When rhombohedral Ti3B4C [R-3m] is calculated with r²SCAN, the ρph(300 K) along the most conductive axis is 6.52 uOhm cm, the electrical resistivity anisotropy ratio (max/min) is 1.09, the electrical resistivity due to phonon scattering at 77 K, calculated with Ziman's formula and the r2SCAN functional is 0.17 uOhm cm, the phonon-limited (1/ρ)(dρ/dT) at room temperature from r2SCAN is 0.556 % per K, the Drude momentum relaxation time at room temperature calculated with r²SCAN is 52.8 fs and the ħω_p (r²SCAN) is 3.72 eV.
We ran r²SCAN on tetragonal ThSbTe [I4/mmm] and found that its ρph(300 K) along the most conductive axis is 30.00 uOhm cm, its electrical resistivity anisotropy ratio (max/min) is 6.36, its electrical resistivity due to phonon scattering at 77 K, calculated with Ziman's formula and the r2SCAN functional is 8.61 uOhm cm, its phonon-limited (1/ρ)(dρ/dT) at room temperature from r2SCAN is 0.34 % per K, its Drude momentum relaxation time at room temperature calculated with r²SCAN is 10.0 fs and its ħω_p (r²SCAN) is 3.43 eV.
When orthorhombic NaGe [Cmcm] is calculated with GGA-PBEsol, the ρph(300 K) along the most conductive axis is 11.86 uOhm cm, the electrical resistivity anisotropy ratio (max/min) is 3.19, the phonon-limited electrical resistivity at 77 K from the Ziman formula is 3.75 uOhm cm, the phonon-limited (1/ρ)(dρ/dT) at room temperature is 0.35 % per K, the electron momentum relaxation time at room temperature (Drude model) is 15.6 fs and the DFT-PBEsol intraband plasma frequency is 3.90 eV.
When ThSnSe [I4/mmm] is calculated with GGA-PBEsol, the ρph(300 K) along the most conductive axis is 8.44 uOhm cm, the electrical resistivity anisotropy ratio (max/min) is 16.62, the phonon-limited electrical resistivity at 77 K from the Ziman formula is 2.21 uOhm cm, the phonon-limited (1/ρ)(dρ/dT) at room temperature is 0.35 % per K, the electron momentum relaxation time at room temperature (Drude model) is 20.3 fs and the DFT-PBEsol intraband plasma frequency is 4.43 eV.
We ran GGA-PBEsol on hexagonal ThPtGa [P-62m] and found that its ρph(300 K) along the most conductive axis is 32.83 uOhm cm, its electrical resistivity anisotropy ratio (max/min) is 1.52, its phonon-limited electrical resistivity at 77 K from the Ziman formula is 8.82 uOhm cm, its phonon-limited (1/ρ)(dρ/dT) at room temperature is 0.344 % per K, its electron momentum relaxation time at room temperature (Drude model) is 14.5 fs and its DFT-PBEsol intraband plasma frequency is 2.82 eV.
When orthorhombic Li2PdPtH2 [Cmmm] is calculated with r²SCAN, the ρph(300 K) along the most conductive axis is 3.02 uOhm cm.
We ran GGA-PBEsol on hexagonal V3MoP4 [P-6m2] and found that its ρph(300 K) along the most conductive axis is 21.66 uOhm cm, its electrical resistivity anisotropy ratio (max/min) is 1.20, its phonon-limited electrical resistivity at 77 K from the Ziman formula is 1.68 uOhm cm, its phonon-limited (1/ρ)(dρ/dT) at room temperature is 0.43 % per K, its electron momentum relaxation time at room temperature (Drude model) is 25.9 fs and its DFT-PBEsol intraband plasma frequency is 2.79 eV.
When LaRh3C [Pm-3m] is calculated with GGA-PBEsol, the ρph(300 K) along the most conductive axis is 27.27 uOhm cm, the electrical resistivity anisotropy ratio (max/min) is 1.00 and the resistivity of a square wire of width 8 nm at room temperature is 101.8 uOhm cm.